Computed values

| compound | system | method | remark | R(Ge-Si) in the transition-state geometry, new bond [angstrom] | R(H-Si) in the transition-state geometry, new bond [angstrom] | TS bond length of the Ge–H bond that is cleaved [angstrom] | lower bound on the magnitude of the imaginary frequency at the transition state [cm⁻¹] |
|---|---|---|---|---|---|---|---|
| otherwise H-covered Si(110) | reaction GeH4(g) → GeH3* + H* (dissociative adsorption) at two top atoms that face each other across a trough (bare Si and bare Si), 1.25 nm² cell | r2SCAN+rVV10 | the saddle may be that of another motion | 3.48 | 1.72 | 1.66 | 49 |